Mg₂TaN₃ (space group C2/c) was studied in HSEsol, where its formation energy equals -1.27 eV/atom. WOF₂ (space group I4/m) was studied in r2SCAN+U, where its formation energy equals -2.38 eV/atom.